DFT results

CsTe2O6 (Fd-3m), neutral H interstitial, 36-atom cell
functional: r2SCAN meta-GGA
remark: doubtful: the cells may differ in a second way, such as a distortion that only some of them made, so their differences needn't come from the stated change
density of states within about 0.4 eV of the Fermi energy: 0.070 states/eV per atom

cubic AlMoSr2O6 (Fm-3m), neutral vacancy on the strontium sublattice (V_Sr), 40-atom cell
functional: DFT-LDA
density of states within about 0.4 eV of the Fermi energy: 0.332 states/eV per atom
spin polarisation in the vicinity of the Fermi level: 5.02 %
total spin moment per cell: 0.386 μB
maximum spin magnetic moment on a single atom: 0.073 μB

Pt5S5Se3Te2 (P3m1), neutral Te vacancy (site 2 of 2), 45-atom cell
functional: r²SCAN+D3(BJ)
density of states within about 0.4 eV of the Fermi energy: 0.256 states/eV per atom

tetragonal BiPtCa4O (I4mm), oxygen-site sulfur (S_O), 1 in 5
functional: HSE06 hybrid DFT
density of states within about 0.4 eV of the Fermi energy: 0.278 states/eV per atom

D022 vanadium trialuminide
functional: MN12-SX
density of states within about 0.4 eV of the Fermi energy: 0.187 states/eV per atom

tetragonal LaCaSe2 (P4/mmm), neutral calcium on the lanthanum site (Ca_La), 32-atom cell
functional: HSE06 hybrid DFT
density of states within about 0.4 eV of the Fermi energy: 0.259 states/eV per atom

tetragonal MoWTa14 (P4/mmm), neutral oxygen interstitial (O_i), 32-atom cell
functional: r²SCAN+D3(BJ)-ATM
density of states within about 0.4 eV of the Fermi energy: 1.026 states/eV per atom

monoclinic Ta5Zr3C8 (C2/m), neutral vacancy on the tantalum sublattice (V_Ta) (site 3 of 3), 48-atom cell
functional: DFT (PBEsol)
density of states within about 0.4 eV of the Fermi energy: 0.295 states/eV per atom